Computed values

Formula & System & Method & Remark & Result \\
\hline
bare W(110) & reaction Hf(NMe2)4 → C8H23HfN4* + H* (by C-H scission; Hf(NMe2)4 = tetrakis(dimethylamido)hafnium) at a full inhibitor layer of pentanenitrile (bound by BuCN → C5H8N* + ½ H2; 2.7 per nm²), less one molecule per cell,, 1.48 nm² cell & r2SCAN+rVV10 & not checked against measurements; an unconfirmed saddle & ΔE$_{TS}$ (vs. separated reactants) -0.53 eV; activation barrier from the adsorbed state 0.53 eV; ΔE‡ shift of the TS level by the inhibitor (inhibited − uninhibited, best site on each) 3.09 eV \\
adsorbate-free amorphous HfO$_{2}$ & reaction Hf(MeCp)2Me(OMe) → Hf(MeCp)2(OMe)* + Me* (Hf(MeCp)2Me(OMe) = methoxo(methyl)bis(methylcyclopentadienyl)hafnium), lateral cell area 1.19 nm², under 10 Pa of gas & transition-state theory on rev-vdW-DF2//r2SCAN+rVV10 & this method missed its lab check on sticking probabilities; crowded by its periodic images; no saddle was found; one patch of a glass that a learned potential made; the adsorbed molecule has a nearly broken bond & log10 of the site-normalized forward reaction rate in s⁻¹ at 250 °C, treating the reaction as irreversible 4.1 \\
amorphous SiO$_{2}$ with 4.1 OH/nm² & reaction O-H* + Ru(EtCp)2 → O-Ru(EtCp)* + EtCpH (Ru(EtCp)2 = bis(ethylcyclopentadienyl)ruthenium) at a full inhibitor layer of benzoic acid (bound by PhCOOH + OH* → C7H5O2* + H2O; 3.4 per nm²), less one molecule per cell,, lateral cell area 1.45 nm², under 10 Pa of gas & transition-state theory on rev-vdW-DF2//r2SCAN+rVV10 & not checked against measurements; one patch of a glass that a learned potential made; the slab has a lower form; with estimated vibrations & Arrhenius activation energy for reaction from the adsorbed state (250 °C) 3.76 eV; common logarithm of the forward reaction rate coefficient (per second, from the adsorbed state) at 250 °C -25.2; log10 k$_{r}$ (reverse reaction, k$_{r}$ in s⁻¹) at 250 °C 7.0; log10 of the probability of reaction per gas-surface collision at 250 °C -33.6 \\
TiN (100), bare & reaction [C7H6O]* + Ru(tmm)(CO)3 → [C7H6O]Ru(tmm)(CO)2* + CO (Ru(tmm)(CO)3 = tricarbonyl(trimethylenemethane)ruthenium) at a full inhibitor layer of benzaldehyde (bound by benzaldehyde → benzaldehyde*; 2.2 per nm²), less one molecule per cell,, lateral cell area 1.78 nm², under 10 Pa of gas & transition-state theory on r2SCAN+rVV10 & not checked against measurements; from a constrained structure, not a true saddle; with estimated vibrations & Arrhenius activation energy for reaction from the adsorbed state (250 °C) 1.55 eV; base-10 logarithm of the Arrhenius A factor for reaction from the adsorbed precursor state in s⁻¹ at 250 °C 13.1; common logarithm of the forward reaction rate coefficient (per second, from the adsorbed state) at 250 °C -1.8; log10 of the probability of reaction per gas-surface collision at 250 °C -11.1 \\